Simulation summary

rev-vdW-DF2//r2SCAN+rVV10 predicts that reconstructed hydroxylated tetragonal SrTiO3(001) with SrO termination, μ2-OH bridging two Sr plus lattice OH, after adsorption of 0.8 HF/nm² (1.21 nm² surface cell) (remark: a rebuilt layer, which a real surface needn't reach) has a change in the vacuum level from the unmodified surface, with potentials aligned deep in the slab of 0.08 eV.
DFT-PBEsol gives 2-atom Mg nanocluster on adsorbate-free beta-Si3N4(0001) (lowest-lying isomer found, unreacted with the support) (remark: the same calculation in r2SCAN+rVV10 missed its lab check; the surface is metastable, as it has a lower form) a per-atom energy with the bulk metal as zero of -1.46 eV and a binding energy per atom relative to free atoms (positive = bound) of 3.18 eV.
DFT-r2SCAN predicts that an O atom (bonded to 1 In and 2 Ga; 2.39 Å from the defect) at an O vacancy with one H 3.0 Å away (charge -1; as H on metal; the missing O was bonded to 1 In, 1 Ga and 1 Zn; the metals nearest to the vacant site are Zn at 1.6 Å, In at 2.0 Å, Ga at 2.5 Å, Zn at 3.1 Å and Zn at 3.5 Å) in amorphous InGaZnO4 (cooled at 270 K/ps) (remark: not checked against measurements; a learned potential made the glass; it may ionize in a larger cell; metals trap two of the electrons, and in HSE06 such forms are almost never as stable as charge +1; includes a lasting rearrangement of the glass; without the cell's charged background, about 0.2 eV higher per unit of positive charge; with the core hole its sign may differ) has an initial-state chemical shift of the O 1s binding energy from its mean in the defect-free film of 0.16 eV and an O 1s binding energy shift in the initial-state approximation, relative to the same atom without the defect of 0.20 eV.
DFT-r2SCAN predicts that PtSi [Pnma] (MnP-type structure, axes b < a < c, in tension along [001], other stresses relaxed) (remark: in r2SCAN the structure is unstable, or nearly so, even before it's strained) has a volume change at 12.5% tensile strain of 4.2 % and a volume change at 13.1% tensile strain of 4.3 %.
DFT-HSE06 gives Cr interstitial migration in sinoite (Si2N2O) (path: the lowest for long-range travel along one line, charge +1) (remark: the supercell may bias an open shell's anisotropy; not checked against measurements) a lowest principal component of the activation elastic dipole tensor, transition state minus the orientation average of the ground state (positive if the crystal expands) of 2.5 eV, an intermediate principal value of the saddle-point elastic dipole tensor relative to the orientation-averaged ground state (positive = expansive) of 2.7 eV and a ΔP_max, largest principal elastic dipole of the transition state after subtracting the orientation-averaged ground-state dipole (positive for dilatation of the crystal) of 8.7 eV.
r2SCAN+rVV10 predicts that the reaction O-Hf(C5H5)(NMe2)2* + O → O-HfO(C5H5)(NMe2)* + NMe2 (ligand's substitution by a radical; following O-H* + HfCp(NMe2)3 → O-Hf(C5H5)(NMe2)2* + HNMe2; the grafted Hf is bonded to one O of the surface) on α-cristobalite SiO2(101) surface with 4.9 single silanol groups/nm² (1.63 nm² supercell) (remark: not checked against measurements) has a final-state energy with the by-product desorbed, referenced to the isolated reactants of -2.47 eV.
optB88-vdW//rev-vdW-DF2 predicts that the reaction 5 MoF6(g) + 13 SiH3CH3(g) → Mo5Si3(s) + 10 SiF3CH3(g) + 18 H2(g) + 3 CH4(g) (remark: this method missed its lab check, putting depositions too far uphill) has an electronic energy change of the reaction, ΔE of -37.00 eV, a free energy of reaction, ΔG_r, at 200 °C and a partial pressure of 1 bar for each gas of -43.72 eV, a free energy of reaction, ΔG_r, at 300 °C and a partial pressure of 1 bar for each gas of -45.04 eV and a free energy of reaction, ΔG_r, at 400 °C and a partial pressure of 1 bar for each gas of -46.40 eV.
r2SCAN+rVV10 predicts that wurtzite GaN with Zn on 25% of the cation sites and Ge on 25% of the cation sites (stress-free, one quasi-random Ga24Zn12Ge12N48 cell, lowest unconstrained path found for polarization reversal in 48 formula units) (remark: not checked against measurements) has an activation barrier for ferroelectric switching of 116.0 meV per formula unit.
r2SCAN ΔSCF on r2SCAN+rVV10 geometries gives an O atom (in C4H10GaO3; bonded to 2 O; accepting an H bond from O) of the adsorbed product of the step O-GaEt2* + O3 → O-GaEt(CH2CH2-OOOH)* (earlier: GaEt3 binds at O-H and loses Et as C2H6) on hydroxylated β-Ga2O3(010) surface with 5.8 terminal and 5.8 bridging OH groups per nm² (adsorption density 0.73 nm⁻²) (remark: not checked against measurements; the product may have lower forms; less sure, as electrons probably drifted into a level that the hole pulls down) a core-level shift of O 1s with respect to the O bonded to 2 O in gaseous O3 of -7.29 eV and a ΔBE_fs(O 1s) relative to O bonded to 2 O in gas-phase O3 of -2.65 eV.
PBEsol (partly with r2SCAN force constants) + T-matrix and Boltzmann transport gives W_{i} in cubic BAs [#216] (zero net charge) (remark: the same calculation in r2SCAN missed its lab check; from a small supercell, whose images affect the defect strongly; the force constants are rough) a defect concentration n_d that lowers κ_L by 10% at room temperature of 2.3e+17 per cm³ and a defect concentration n_d that lowers κ_L by 50% at room temperature of 2.3e+18 per cm³.
TASK on r2SCAN geometries gives GaAs (F-43m) with Sb on 6.25% of the As sites (1.4×10²¹ cm⁻³) (periodic array of neutral dopants, at the undoped r2SCAN lattice, no spin-orbit coupling) (remark: not checked against measurements) a no. of free carriers per dopant (host conduction or valence band) of 0.00.
DFT-HSE06 gives interstitial H near the interface of Si3N4 on the polar faces of Al0.25Ga0.75N (5.7 Å into the amorphous Si3N4 from interface 2, the N face, (000-1), of Al0.25Ga0.75N against Si3N4, bonded to 1 N at charge +1, bonded to 1 Si at charge -1) (remark: one site in one model; its rebonding leaves an atom further out short of a bond; the H stays a proton, with its electrons on the stack's own atoms; this method missed its lab check) a Fermi contact coupling of 29Si at the atom carrying the most spin, charge state 0 of -848.7 MHz.
rev-vdW-DF2 predicts that solid Os(C6H8)(C6H6) (C6H8 has SMILES C1=CCCC=C1) (molecular crystal, space group P212121, 4 formula units per primitive cell, hypothetical packing copied from the Ru analogue) (remark: this method missed its lab check on differences between like compounds; probably too high, as the crystal has no thermal expansion or disorder) has an entropy change from crystal to vapour at 298 K and a pressure of 1 bar of 207 J/(mol K).
RPBE//r2SCAN+rVV10 predicts that the ligand transfer F* + HBr → Br* + HF, which hands Br to a top La atom (originally bonded to 9 F) on (0001)-oriented LaF3 surface (1.33 nm² surface cell) (remark: r2SCAN+rVV10 missed its lab check on barriers; a lower path may exist) has a ΔE‡ relative to the adsorbed state of 0.18 eV, an energy of the transition state relative to the isolated reactants of 0.19 eV and a reverse barrier height referenced to the adsorbed products of 0.34 eV.
harmonic transition-state theory on rev-vdW-DF2 predicts that the reaction Rh(CH2CHCHCH2)(Cp)* → Rh(CH2CHCHCH)(Cp)* + H* on Rh(111) precovered with 1.9 (Cp) per nm² (surface cell area 1.57 nm²) (remark: this method missed its lab check on clean surfaces' barriers; may be too fast, as any rise to the separated fragments isn't counted) has a common logarithm of the reaction probability per surface collision from the gas phase at 300 °C, layer blocking not included of 0.0.
r2SCAN+rVV10 predicts that the band of the rock of CH2 bonded to C and N (mixed with the rock of CH3 bonded to C; N-C stretch of CH3 bonded to N; the higher in wavenumber of 2 such; one mode per cell) at the reacting site after the step Hf(NEtMe)4 → Hf(NEtMe)3* + NEtMe* on clean Ge(100)-p(2×2) with buckled dimers (cell area 1.3 nm²) (remark: the product may have lower forms) has a relative contribution of the named vibration to the band of 25 %.
RPBE ΔSCF on r2SCAN+rVV10 geometries predicts that an F atom (bonded to I, and to Cu of the surface; F-I 2.13 Å, F-surface Cu 2.12 Å; one of 2 alike) of intact adsorbed IF5 on clean Cu(111) surface (adsorption density 1.14 nm⁻²) (remark: not checked against measurements; partly dissociated, with a bond stretched by over 18%) has a ΔE_B(F 1s) + Φ(adsorbate-free surface), relative to the average over 5 F bonded to I in gaseous IF5 of -4.97 eV.
ωB97M-V/SMD//B3LYP-D4 predicts that the aqueous oxidation of the Ge-Si bond of GeH2(SiH3)-SiH3 (a cluster model of SiGe) by H2O2 (6 further explicit waters, etchant at 1 mol/L, multistep oxidation) (remark: this method missed its lab check; the change with temperature is unreliable; a lower path may exist; ωB97M-V's barriers for Ge and SiGe are far above those from measured etch rates) has a Gibbs energy of activation at 80 °C taken as the largest increase from the reactants or any preceding minimum of 135.5 kJ mol⁻¹ and a log10 of the Eyring rate constant per bond (s⁻¹) at 80 °C and 1 M etchant of -7.2.
DFT-r2SCAN gives a Zn atom (bonded to 3 O and 1 H; to 4 O without the defect; 1.66 Å from the defect) at an O vacancy holding two H (charge 0; as two H on metals; the missing O was bonded to 2 In, 1 Ga and 1 Zn; nearest metals Zn at 1.7 Å, Ga at 2.0 Å, In at 2.8 Å, In at 2.8 Å and In at 3.2 Å) in amorphous In-Ga-Zn-O (In:Ga:Zn = 3:2:1) (remark: not checked against measurements; a learned potential made the glass; includes a lasting rearrangement of the glass; with the core hole its sign may differ) an initial-state chemical shift of the Zn 1s binding energy from its mean in the defect-free film of 0.87 eV and a Zn 1s binding energy shift in the initial-state approximation, relative to the same atom without the defect of 0.73 eV.
DFT-r2SCAN predicts that a free-standing 3.03 nm thick (0001) film of TaN [P-6m2] (21 atomic layers, both faces Ta-terminated) (remark: this method missed its lab check on elements' work functions; magnetic here, unlike the bulk, perhaps spuriously) has a Φ of 5.13 eV.
RPBE predicts that a single Au adatom at a close-packed step of V(110) (remark: the same calculation in r2SCAN+rVV10 missed its lab check on metal adatoms; the program warned about an electronic state) has a step-foot adsorption energy, E_ads = E(slab+atom) − E(slab) − E(atom) of -3.745 eV.
r2SCAN+rVV10 on rev-vdW-DF2 geometries gives an ordered monolayer of the phosphonic acid C11H25O4P (R-PO(OH)2 → RPO3H* + H*, R = 11-hydroxyundecyl, H* on a surface anion) on bare GaN(10-10) (2.43 molecules per nm², 2 per cell) (remark: not checked against measurements; protons moved, so the layer isn't quite the equation's product) an average reaction energy per adsorbate (uncoated surface and gas as reference, negative = favourable) of -6.33 eV.
rev-vdW-DF2 predicts that the reaction MoCp2Cl2* → Mo(cyclo[CCHCHCHCH])CpCl2* + H* on Mo(110) precovered with 9.1 CO per nm² (surface cell area 1.75 nm²) (remark: this method missed its lab check on clean surfaces' barriers; an adsorbed state may be short-lived) has a transition-state energy relative to the adsorbed reactant of 1.13 eV.
r2SCAN on r2SCAN+rVV10 geometries gives a freestanding ZrO2 membrane with (001) faces and 6 cation layers, derived from the monoclinic P21/c polymorph (p(2×1), clean surfaces, 1 Ge on Zr sites per 54 Å², dopants one cation layer below the surface) (remark: not checked against measurements) a Ge solution energy with rutile GeO2 as reactant and monoclinic ZrO2 as product of 0.308 eV per Ge and a vacuum-level step change ΔΔE_vac (doped minus undoped, dopant side minus opposite side) of 0.14 eV.